Crystal & Case & Theory & Remark & Core-level C 1s binding-energy shift (relative to C bonded to H, 2 C and Hf in gaseous HfCp2Cl2) [eV] \\
\hline
SiO2 (amorphous, 4.1 surface OH per nm²) & C atom (in a molecule with no bond to the surface; bonded to H, 2 C and Hf; one of 10 alike) of intact adsorbed HfCp2Cl2, areal coverage of 0.69 per square nanometer & HSE06 ΔSCF on r²SCAN+rVV10 geometries & not checked against measurements; one small patch, and a learned potential made the glass; the surface is metastable, as it has a lower form & -0.58 \\